Cd6 Se5 Te3 Zn2 (P3m1); PBEsol+D3(BJ) (remark: doubtful: the gap is so narrow that the bands may be crossed or inverted); computed lowest direct bandgap 0.069 eV
Mg1 S1 Te3 Zn3 (Amm2); GGA-PBEsol; hole effective mass (harmonic mean over directions) 0.233 m₀
C24H16S2 (P21/c), at 2 GPa; r2SCAN+D3(BJ); computed lowest direct bandgap 1.829 eV
Hg2 S1 Se3 Zn2 (R3m); HSE06; E_form -0.57 eV/atom
Co1 Cu3 Ni12 (P4/mmm); EAM (force field); C44 118.5 GPa; Poisson's ratio (Hill) 0.294; longitudinal wave velocity of the polycrystalline aggregate 5.595 km s⁻¹; polycrystalline shear wave velocity 3.020 km s⁻¹; elastic Debye temperature θ_D 450.1 K
K3 O4 Sb1 (P-43n), -1.5% (001) biaxial strain; TPSSh; computed band gap 4.06 eV
C4H10Br2CuN10 (P-1), under 4 GPa; LDA; net magnetic moment μ 0.04 Bohr magnetons per atom
SrCuSn (P63/mmc); HSEsol (remark: without LO-TO splitting); top zone-centre optical mode 202 cm-1